Simulation summary

Task: estimate the DFT-PBE result for the (101) surface of CuO [P42/mmc] (10.3 Å film).
Answer: γ$_{surf}$ 0.61 J/m^2

Q: What does DFT-PBE give for a neutral Sb-on-Zn antisite defect in Ge2 Mg1 Sb4 Zn1 [I$\bar{4}$] (32-atom host supercell, chemical potentials taken from the elemental phases) (remark: doubtful: it includes the strain energy of another functional's geometry)?
A: The formation enthalpy is 1.67 eV.

Task: estimate the SevenNet-0 (machine-learned potential) result for a Si dopant on an In site in CuPt-ordered In$_{0.5}$Al$_{0.5}$P (1/7 substitution).
Answer: ΔE$_{sub}$ -0.17 eV

Task: estimate the DFT (LDA) result for ordered Hf$_{0.5}$Zr$_{0.5}$Cl$_{4}$ [P2] (remark: doubtful: it includes the strain energy of another functional's geometry).
Answer: formation energy -2.03 eV atom⁻¹

Q: What does PBE+D3 give for the (110) surface of Rb4HCl3 [P4/mmm] (16.2 Å film)?
A: The calculated band-gap energy is 2.99 eV.

Q: What does DFT-PBE give for the zircon-type HfSiO$_{4}$(110) surface (slab thickness = 9.4 Å)?
A: The electron affinity is 3.45 eV.

Task: estimate the MACE-MPA-0 (machine-learned potential) result for the N3 Nb1 Ta2(010) surface [Imm2] (slab thickness = 4.5 Å).
Answer: γ$_{surf}$ 2.31 J/m^2

Q: What does PBE0@PBE give for a nanosheet of In4 S1 Se2 Te1 [Pm] (1 layer thick)?
A: The calculated band-gap energy is 2.82 eV.